According to RPBE on rescaled r2SCAN geometries, a freestanding 0.41-nm-thick (110)-oriented thin film of ruthenium silicide (RuSi) (#221) (2 ML, T = 300 K, I ∥ [001]) (remark: not checked against measurements) has a width-normalized ballistic conductance at ΔEF = -0.2 eV of 5.50 G₀/nm, a width-normalized ballistic conductance at ΔEF = -0.1 eV of 5.09 G₀/nm, a width-normalized ballistic conductance at ΔEF = +0.1 eV of 5.01 G₀/nm and a width-normalized ballistic conductance at ΔEF = +0.2 eV of 4.77 G₀/nm.
At the PBEsol on rescaled r2SCAN geometries level, a freestanding 1.16-nm-thick (100)-oriented thin film of Ir (#225) (6 layers of atoms, upper face decorated with ordered hydrogen adatoms (6.7 nm⁻²), J ∥ [011], T = 300 K) (remark: not checked against measurements) shows a width-normalized ballistic conductance at ΔEF = -0.2 eV of 21.4 G₀/nm, a width-normalized ballistic conductance at ΔEF = -0.1 eV of 20.0 G₀/nm, a width-normalized ballistic conductance at ΔEF = +0.1 eV of 19.4 G₀/nm and a width-normalized ballistic conductance at ΔEF = +0.2 eV of 20.2 G₀/nm.
At the PBEsol + non-self-consistent spin-orbit coupling on rescaled r2SCAN geometries level, a freestanding 0.56-nm-thick (111)-oriented thin film of PtAl intermetallic (#198) ([1-21] transport at 300 K, 8 atomic planes, top and bottom surfaces differ, upper one terminated by Pt and cut 0.87 Å above the nearest underlying Al plane) (remark: not checked against measurements) shows a ballistic conductance per unit width of 2.76 G₀/nm, a ballistic electrical conductance divided by cross-section area of 0.380 ×10¹⁵ S/m², a ballistic conductance per area normalized to the bulk value of 1.89 and an electrical conductivity normalized to the bulk value for the same constant relaxation time of 1.31.
According to r²SCAN, a freestanding 3.04-nm-thick (100)-oriented thin film of Rh (#225) (16 ML, T = 300 K, I ∥ [001]) (remark: not checked against measurements) has a ballistic conductance per unit width of 73.0 G₀/nm, a ballistic electrical conductance divided by cross-section area of 1.86 ×10¹⁵ S/m², a ballistic conductance per area normalized to the bulk value of 0.781 and an electrical conductivity normalized to the bulk value for the same constant relaxation time of 0.624.